- O vacancy with added N near the amorphous ZrO2/amorphous Al2O3 interface, at a depth of 0.1 Å in amorphous Al2O3 from interface 1: HISS (remark: one site in one model; includes a wider rearrangement of the stack; a lower structure may be missing; not checked against measurements) passivation reaction energy referenced to N2 molecules, with the Fermi level at mid-gap of amorphous ZrO2 (negative = exothermic) 1.82 eV, energy of reaction for passivation from NH3 with 3/2 H2 given off, Fermi energy at midgap of amorphous ZrO2 (negative = exothermic) 3.05 eV
- a regular Si-Si bond with added N near the interface of SiO2 on Si(001), 0.2 Å into the amorphous SiO2 from interface 2: r2SCAN meta-GGA (remark: one site in one model; not checked against measurements) ΔE_rxn for passivation (ref. molecular N2, E_F at Si midgap, neg. = exothermic) -0.34 eV, reaction energy for passivation by NH3 with release of 3/2 H2 (E_F at Si mid-gap, negative = exothermic) 0.65 eV